Simulation summary

Sr2N2I (No. 15), P on the N site, 1 in 12 | DFT (r2SCAN) | substitution energy E_sub 0.04 eV